Computed values

Formula & Space group & Theory & Result \\
\hline
RbSr(CO$_3$)F & P$\bar{6}$m2, No. 187 & r2SCAN & Rb 4p PDOS per atom integrated over occupied states 6.0; DOS-weighted average of E − E$_{VBM}$ over occupied Rb 4p states -9.16 eV; C 2p PDOS per atom integrated over occupied states 1.4; DOS-weighted average of E − E$_{VBM}$ over occupied C 2p states -5.55 eV; O 2p PDOS per atom integrated over occupied states 4.9; DOS-weighted average of E − E$_{VBM}$ over occupied O 2p states -2.76 eV \\
K$_3$PbPu$_3$S$_8$ & R$\bar{3}$m, No. 166 & r2SCAN+rVV10 & K 3p PDOS per atom integrated over occupied states 6.0; centre of gravity of the occupied K 3p states with respect to the Fermi energy -13.96 eV; Pb 6s PDOS per atom integrated over occupied states 1.9; centre of gravity of the occupied Pb 6s states with respect to the Fermi energy -6.49 eV; Pb 6p PDOS per atom integrated over occupied states 1.5; Pu 6d PDOS per atom integrated over occupied states 2.2 \\
KGe$_3$SbO$_9$ & P$\bar{6}$c2, No. 188 & r2SCAN & K 3p PDOS per atom integrated over occupied states 6.0; DOS-weighted average of E − E$_{VBM}$ over occupied K 3p states -10.60 eV; Ge 4s PDOS per atom integrated over occupied states 0.5; DOS-weighted average of E − E$_{VBM}$ over occupied Ge 4s states -7.29 eV; Ge 4p PDOS per atom integrated over occupied states 1.0; DOS-weighted average of E − E$_{VBM}$ over occupied Ge 4p states -3.96 eV \\
CeCo4B4-type HoRh$_4$B$_4$ & - & r2SCAN & Ho 5d PDOS per atom integrated over occupied states 1.9; centre of gravity of the occupied Ho 5d states with respect to the Fermi energy -3.64 eV; Rh 4d PDOS per atom integrated over occupied states 8.1; centre of gravity of the occupied Rh 4d states with respect to the Fermi energy -3.61 eV; B 2p PDOS per atom integrated over occupied states 2.4; centre of gravity of the occupied B 2p states with respect to the Fermi energy -4.80 eV \\
PdInSn$_2$ & P2$_1$/m, No. 11 & r2SCAN & Pd 4d PDOS per atom integrated over occupied states 9.3; centre of gravity of the occupied Pd 4d states with respect to the Fermi energy -3.51 eV; In 5s PDOS per atom integrated over occupied states 1.4; centre of gravity of the occupied In 5s states with respect to the Fermi energy -4.75 eV; In 5p PDOS per atom integrated over occupied states 1.7; centre of gravity of the occupied In 5p states with respect to the Fermi energy -4.03 eV \\
AcNpN$_2$I & P2$_1$/m, No. 11 & r2SCAN+rVV10 & Ac 6d PDOS per atom integrated over occupied states 1.5; DOS-weighted average of E − E$_{VBM}$ over occupied Ac 6d states -3.39 eV; Ac 5f PDOS per atom integrated over occupied states 0.4; DOS-weighted average of E − E$_{VBM}$ over occupied Ac 5f states -3.03 eV; Np 6d PDOS per atom integrated over occupied states 1.8; DOS-weighted average of E − E$_{VBM}$ over occupied Np 6d states -3.54 eV \\
CrNiP & P$\bar{6}$2m, No. 189 & r2SCAN & Cr 3d PDOS per atom integrated over occupied states 5.1; centre of gravity of the occupied Cr 3d states with respect to the Fermi energy -2.23 eV; Ni 3d PDOS per atom integrated over occupied states 8.9; centre of gravity of the occupied Ni 3d states with respect to the Fermi energy -2.47 eV; P 3p PDOS per atom integrated over occupied states 3.9; centre of gravity of the occupied P 3p states with respect to the Fermi energy -5.26 eV \\
PdAsS & Pmn21 & r2SCAN & Pd 4d PDOS per atom integrated over occupied states 9.0; centre of gravity of the occupied Pd 4d states with respect to the Fermi energy -3.87 eV; As 4s PDOS per atom integrated over occupied states 1.7; centre of gravity of the occupied As 4s states with respect to the Fermi energy -11.31 eV; As 4p PDOS per atom integrated over occupied states 3.1; centre of gravity of the occupied As 4p states with respect to the Fermi energy -4.32 eV \\
Ag$_3$Fe(AsO$_4$)$_2$ & C2/m, No. 12 & r2SCAN+U & Ag 4d PDOS per atom integrated over occupied states 9.9; DOS-weighted average of E − E$_{VBM}$ over occupied Ag 4d states -1.79 eV; Fe 3d PDOS per atom integrated over occupied states 5.6; DOS-weighted average of E − E$_{VBM}$ over occupied Fe 3d states -6.74 eV; As 4s PDOS per atom integrated over occupied states 0.5; DOS-weighted average of E − E$_{VBM}$ over occupied As 4s states -9.75 eV \\
TmRh3B2 & No. 191 & r2SCAN & Tm 5d PDOS per atom integrated over occupied states 2.0; centre of gravity of the occupied Tm 5d states with respect to the Fermi energy -3.01 eV; Rh 4d PDOS per atom integrated over occupied states 8.2; centre of gravity of the occupied Rh 4d states with respect to the Fermi energy -3.37 eV; B 2p PDOS per atom integrated over occupied states 2.4; centre of gravity of the occupied B 2p states with respect to the Fermi energy -4.43 eV \\
Ag$_7$CoF$_{12}$ & P$\bar{1}$, No. 2 & r2SCAN+U & Ag 4d PDOS per atom integrated over occupied states 9.7; DOS-weighted average of E − E$_{VBM}$ over occupied Ag 4d states -1.66 eV; Co 3d PDOS per atom integrated over occupied states 6.7; DOS-weighted average of E − E$_{VBM}$ over occupied Co 3d states -5.60 eV; F 2p PDOS per atom integrated over occupied states 5.7; DOS-weighted average of E − E$_{VBM}$ over occupied F 2p states -4.05 eV \\
Hf$_2$MnZn$_6$ & P$\bar{3}$m1, No. 164 & r2SCAN & Hf 5d PDOS per atom integrated over occupied states 3.6; centre of gravity of the occupied Hf 5d states with respect to the Fermi energy -1.84 eV; Mn 3d PDOS per atom integrated over occupied states 5.8; centre of gravity of the occupied Mn 3d states with respect to the Fermi energy -2.77 eV; Zn 3d PDOS per atom integrated over occupied states 9.9; centre of gravity of the occupied Zn 3d states with respect to the Fermi energy -7.49 eV \\
ScTiAl$_6$ & P$\bar{6}$m2, No. 187 & r2SCAN & Sc 3d PDOS per atom integrated over occupied states 2.2; centre of gravity of the occupied Sc 3d states with respect to the Fermi energy -2.28 eV; Ti 3d PDOS per atom integrated over occupied states 3.1; centre of gravity of the occupied Ti 3d states with respect to the Fermi energy -1.77 eV; Al 3p PDOS per atom integrated over occupied states 2.2; centre of gravity of the occupied Al 3p states with respect to the Fermi energy -3.93 eV \\
Na$_3$CeNp$_2$N$_6$ & C2/m, No. 12 & r2SCAN & Np 5f PDOS per atom integrated over occupied states 3.8; centre of gravity of the occupied Np 5f states with respect to the Fermi energy -1.83 eV; N 2p PDOS per atom integrated over occupied states 3.8; centre of gravity of the occupied N 2p states with respect to the Fermi energy -2.93 eV \\
C$_{26}$H$_{16}$N$_2$S$_2$ & P$\bar{1}$, No. 2 & r2SCAN+rVV10 & S 3p PDOS per atom integrated over occupied states 3.8; DOS-weighted average of E − E$_{VBM}$ over occupied S 3p states -4.03 eV \\
La$_2$Pd$_4$AuSi$_3$ & P$\bar{4}$m2, No. 115 & r2SCAN & La 5d PDOS per atom integrated over occupied states 2.1; centre of gravity of the occupied La 5d states with respect to the Fermi energy -2.71 eV; La 4f PDOS per atom integrated over occupied states 0.2; centre of gravity of the occupied La 4f states with respect to the Fermi energy -2.16 eV; Pd 4d PDOS per atom integrated over occupied states 9.2; centre of gravity of the occupied Pd 4d states with respect to the Fermi energy -3.69 eV \\